DFT results

r2SCAN+rVV10 gives Tl6IBr5 (C2/m) a m_e* of 0.33 m0.
r²SCAN gives monoclinic Ca3Hf2ZrN6 (C2/m, no. 12) a m_e* of 0.31 m0.
r2SCAN+rVV10 gives Cs2RbTl3Br6 (C2/m) a m_e* of 0.48 m0.
r²SCAN gives orthorhombic EuSbO2I (Cmcm, no. 63) a m_e* of 0.63 m0.
r²SCAN gives monoclinic KHoBeF6 (P2_1/m, no. 11) a m_e* of 0.66 m0.
r²SCAN predicts that rhombohedral LaZn3As3 (R-3, no. 148) has a m_e* of 0.55 m0.
r²SCAN gives orthorhombic Li2RuH6 (Immm, no. 71) a m_e* of 0.34 m0.
r²SCAN gives monoclinic Sr3Th2NpN6 (C2/m, no. 12) a m_e* of 0.39 m0.
r2SCAN+rVV10 gives C26H18N4 (P-1) a m_e* of 4.40 m0.
r2SCAN+rVV10 predicts that Nd2(XeF2)5(AsF6)6 (C2/m) has a m_e* of 15.00 m0.
r2SCAN+rVV10 predicts that tetragonal Cd3BeTe4 (I-42m, no. 121) has a m_e* of 0.14 m0.
r2SCAN+rVV10 gives triclinic C18H24Cl2N4O2 (P-1, no. 2) a m_e* of 5.10 m0.